{"compound": "Zn2PtIr2MgY3", "space_group": "No. 38", "method": "r²SCAN", "distance between the nearest magnesium and platinum atoms [Å]": 2.65, "distance between the nearest platinum and zinc atoms [Å]": 2.66, "distance between the nearest iridium and zinc atoms [Å]": 2.72, "distance between the nearest yttrium and platinum atoms [Å]": 2.83, "distance between the nearest yttrium and iridium atoms [Å]": 2.90}
{"compound": "Mo14NbHf", "space_group": "No. 65", "method": "r²SCAN", "Mo–Mo nearest-neighbor distance [Å]": 2.68, "distance between the nearest hafnium and molybdenum atoms [Å]": 2.75, "distance between the nearest niobium and molybdenum atoms [Å]": 2.75}